First-principles data

Crystal, System, Method, Remark, Result
MgB2(10-10) deposited on Y2SiO5(20-1), -, r2SCAN+rVV10, this method failed a lab check: work of separation, work of separation 1.78 J/m²
Ga in place of Ge or Si at the interface of PtSi(110) on Si0.5Ge0.5(111), 1.25×10¹⁴ per cm², HSE06 hybrid DFT, the Fermi level reaches a band edge; an idealized interface; the same calculation in r2SCAN failed its lab check, shift of the electron barrier (doped less clean) -0.02 eV
"crystalline Pt3Ir/a-Al2O3, interfacial oxygen 2 nm⁻²", -, r2SCAN meta-GGA, a learned potential made the glass; this method failed its lab check, effective work function 6.012 eV
FeCo(110) on top of InSe(0001) [P-6m2], -, r2SCAN+rVV10 with HSE06 band edges, this method failed a lab check: a barrier's change between two metals on one substrate, electron barrier 0.58 eV; hole barrier 0.53 eV